Pd₄Au₃Ag (No. 12), +3% biaxial strain in the (100) plane by PBE => longest distance from Pd to its first shell of neighbours 2.956 Å, strain normal to the (100) plane -3.808 %
Rb₄Pd₃Ni₃S₈ (No. 5), +2% biaxial strain in the (001) plane by r2SCAN => longest distance from Pd to its first shell of neighbours 2.366 Å, strain normal to the (001) plane -1.389 %
Co₃PdTe₄ (No. 10), -3.6% biaxial strain in the (100) plane by PBE (remark: doubtful) => longest distance from Pd to its first shell of neighbours 2.820 Å, strain normal to the (100) plane 4.117 %
CoPdSbAs (No. 25), +2.4% biaxial strain in the (001) plane by r2SCAN => longest distance from Pd to its first shell of neighbours 2.815 Å, strain normal to the (001) plane -2.779 %
Pd₅Al₃ (No. 55), -3% biaxial strain in the (010) plane by PBEsol => longest distance from Pd to its first shell of neighbours 3.061 Å, strain normal to the (010) plane 3.053 %
Pt3PdSi2 (Amm2), +2% biaxial strain in the (010) plane by PBEsol => longest distance from Pd to its first shell of neighbours 2.896 Å, strain normal to the (010) plane -2.798 %
PbPdS₂ (No. 74) by r2SCAN => longest distance from Pd to its first shell of neighbours 2.341 Å
PtPdSi₂ (No. 31), +1.2% uniaxial strain along [100] by PBEsol => longest distance from Pd to its first shell of neighbours 2.895 Å, mean transverse strain -0.466 %
Fe4Pt3Pd (Cmmm), -0.5% biaxial strain in the (010) plane by PBE => longest distance from Pd to its first shell of neighbours 2.725 Å, strain normal to the (010) plane 0.330 %
LiAg₃Pd₂H₄ (No. 38) by r2SCAN => longest distance from Pd to its first shell of neighbours 1.702 Å
Pt₃Pd₃GeSi₂ (No. 38), -2.4% biaxial strain in the (001) plane by PBEsol => longest distance from Pd to its first shell of neighbours 2.841 Å, strain normal to the (001) plane 4.520 %
Fe₃Co₈Pd (No. 10), -1% biaxial strain in the (010) plane by PBEsol => longest distance from Pd to its first shell of neighbours 2.548 Å, strain normal to the (010) plane 1.275 %